First-principles data

According to r2SCAN shifted to the HSE06 gap, Bi2MoO6 (bismuth molybdenum oxide) (space group Cmce, No. 64) has a calculated absorption edge offset above E_g of 0.31 eV, a photon energy hν at the 10 per micron onset of direct absorption of 3.09 eV, an optical absorption coefficient for vertical transitions at a wavelength of 589 nm of 2.4 per μm and an ideal PCE at 0.5 μm absorber thickness (direct transitions only) of 21.2 %.
According to r2SCAN+rVV10 shifted to the HSE06 gap, SrMg2Sb2 (space group P-3m1) has a calculated absorption edge offset above E_g of 0.90 eV, a photon energy hν at the 10 per micron onset of direct absorption of 2.57 eV, an optical absorption coefficient for vertical transitions at a wavelength of 589 nm of 0.00 per μm and an ideal PCE at 0.5 μm absorber thickness (direct transitions only) of 8.4 %.
At the r2SCAN+rVV10 shifted to the HSE06 gap level, Na2Se2 (sodium selenide) (space group P-62m, No. 189) shows a calculated absorption edge offset above E_g of 2.76 eV, a photon energy hν at the 10 per micron onset of direct absorption of 3.64 eV, an optical absorption coefficient for vertical transitions at a wavelength of 589 nm of 0.44 per μm and an ideal PCE at 0.5 μm absorber thickness (direct transitions only) of 2.8 %.
According to r2SCAN+rVV10 shifted to the HSE06 gap, Ba3Sn2As4 (barium tin arsenide) (space group C2/c, No. 15) has a calculated absorption edge offset above E_g of 0.32 eV, a photon energy hν at the 10 per micron onset of direct absorption of 1.88 eV, an optical absorption coefficient for vertical transitions at a wavelength of 589 nm of 13 per μm and an ideal PCE at 0.5 μm absorber thickness (direct transitions only) of 23.4 %.
According to r2SCAN+U shifted to the HSE06 gap, Ba2MnCrO6 (barium manganese chromium oxide) (space group C2/m, No. 12) has a calculated absorption edge offset above E_g of 0.33 eV, a photon energy hν at the 10 per micron onset of direct absorption of 4.61 eV, an optical absorption coefficient for vertical transitions at a wavelength of 589 nm of 0.00 per μm and an ideal PCE at 0.5 μm absorber thickness (direct transitions only) of 7.8 %.
According to r2SCAN shifted to the HSE06 gap, LiCa2CuN2 (lithium calcium copper nitride) (space group P42/mnm, No. 136) has a calculated absorption edge offset above E_g of 0.04 eV, a photon energy hν at the 10 per micron onset of direct absorption of 2.57 eV, an optical absorption coefficient for vertical transitions at a wavelength of 589 nm of 0.00 per μm and an ideal PCE at 0.5 μm absorber thickness (direct transitions only) of 19.1 %.
At the r2SCAN+rVV10 shifted to the HSE06 gap level, K3LuP2 (potassium lutetium phosphide) (space group Ibam, No. 72) shows a calculated absorption edge offset above E_g of 0.86 eV, a photon energy hν at the 10 per micron onset of direct absorption of 2.78 eV, an optical absorption coefficient for vertical transitions at a wavelength of 589 nm of 0.00 per μm and an ideal PCE at 0.5 μm absorber thickness (direct transitions only) of 8.1 %.
At the r2SCAN+rVV10 shifted to the HSE06 gap level, C16H9NO6 (space group Pc, No. 7) shows a calculated absorption edge offset above E_g of 0.19 eV, a photon energy hν at the 10 per micron onset of direct absorption of 2.77 eV, an optical absorption coefficient for vertical transitions at a wavelength of 589 nm of 0.00 per μm and an ideal PCE at 0.5 μm absorber thickness (direct transitions only) of 6.1 %.
At the r2SCAN shifted to the HSE06 gap level, Li2YScSe4 (lithium yttrium scandium selenide) (space group P2/m, No. 10) shows a calculated absorption edge offset above E_g of 0.89 eV, a photon energy hν at the 10 per micron onset of direct absorption of 3.26 eV, an optical absorption coefficient for vertical transitions at a wavelength of 589 nm of 0.00 per μm and an ideal PCE at 0.5 μm absorber thickness (direct transitions only) of 5.7 %.
According to r2SCAN+U+rVV10 shifted to the HSE06 gap, Cs2InVI6 (cesium indium vanadium iodide) (space group C2/m, No. 12) has a calculated absorption edge offset above E_g of 0.05 eV, a photon energy hν at the 10 per micron onset of direct absorption of 1.40 eV, an optical absorption coefficient for vertical transitions at a wavelength of 589 nm of 12 per μm and an ideal PCE at 0.5 μm absorber thickness (direct transitions only) of 26.5 %.
According to r2SCAN+rVV10 shifted to the HSE06 gap, Ba2MnS3 (barium manganese sulfide) (space group Cmcm, No. 63) has a calculated absorption edge offset above E_g of 0.54 eV, a photon energy hν at the 10 per micron onset of direct absorption of 3.40 eV, an optical absorption coefficient for vertical transitions at a wavelength of 589 nm of 0.00 per μm and an ideal PCE at 0.5 μm absorber thickness (direct transitions only) of 2.7 %.
At the r2SCAN shifted to the HSE06 gap level, TlCuO (thallium copper oxide) (space group I-4m2, No. 119) shows a calculated absorption edge offset above E_g of 0.38 eV, a photon energy hν at the 10 per micron onset of direct absorption of 2.24 eV, an optical absorption coefficient for vertical transitions at a wavelength of 589 nm of 5.9 per μm and an ideal PCE at 0.5 μm absorber thickness (direct transitions only) of 20.6 %.
At the r2SCAN shifted to the HSE06 gap level, Na2MnHfS4 (sodium manganese hafnium sulfide) (space group P2/m, No. 10) shows a calculated absorption edge offset above E_g of 0.89 eV, a photon energy hν at the 10 per micron onset of direct absorption of 2.76 eV, an optical absorption coefficient for vertical transitions at a wavelength of 589 nm of 0.051 per μm and an ideal PCE at 0.5 μm absorber thickness (direct transitions only) of 11.2 %.
At the r2SCAN+rVV10 shifted to the HSE06 gap level, La4N2S3 (space group C2/m, No. 12) shows a calculated absorption edge offset above E_g of 0.70 eV, a photon energy hν at the 10 per micron onset of direct absorption of 3.28 eV, an optical absorption coefficient for vertical transitions at a wavelength of 589 nm of 0.00 per μm and an ideal PCE at 0.5 μm absorber thickness (direct transitions only) of 8.4 %.
According to r2SCAN shifted to the HSE06 gap, AlBaGeH (space group P3m1, No. 156) has a calculated absorption edge offset above E_g of 0.43 eV, a photon energy hν at the 10 per micron onset of direct absorption of 1.85 eV, an optical absorption coefficient for vertical transitions at a wavelength of 589 nm of 18 per μm and an ideal PCE at 0.5 μm absorber thickness (direct transitions only) of 20.2 %.
At the r2SCAN+rVV10 shifted to the HSE06 gap level, CaIn2P2 (calcium indium phosphide) (space group R-3m, No. 166) shows a calculated absorption edge offset above E_g of 0.38 eV, a photon energy hν at the 10 per micron onset of direct absorption of 2.55 eV, an optical absorption coefficient for vertical transitions at a wavelength of 589 nm of 3.3 per μm and an ideal PCE at 0.5 μm absorber thickness (direct transitions only) of 22.4 %.